Task: estimate the r²SCAN+rVV10 result for the reaction SiCl2(g) + Cl* → SiCl3* (insertion in a surface bond) at a surface Si atom on Cl-covered Si(111) (1.15 nm² cell).
Answer: Si-Si bond length of the newly formed bond in the product 2.48 Å and bond distance of the new Si-Cl bond in the product state 2.03 Å